First-principles data

rhombohedral Ti3NbRu (R3m, no. 160); DFT (LDA); formation energy -0.30 eV per atom